DFT results

Task: estimate the RPBE result for diffusion of Co-site Mg via Co vacancies in CaF2-type CoSi$_2$ (path: the lowest for long-range travel) (remark: not checked against measurements).
Answer: migration energy 2.91 eV, migration volume ΔV$_m$ = ∂E$_m$/∂P 4.8 Å^3, strain derivative of the migration barrier for biaxial strain in the (001) plane (tensile positive), minimum over orientations -135 meV/%, strain derivative of the migration barrier for biaxial strain in the (001) plane (tensile positive), maximum over orientations 12 meV/%, lower limit over orientations of the slope of hopping barrier versus tensile strain, uniaxial loading along [100] -43 meV/% and largest (most positive) strain coefficient of the migration energy among orientations, under uniaxial tension along [100] 47 meV/%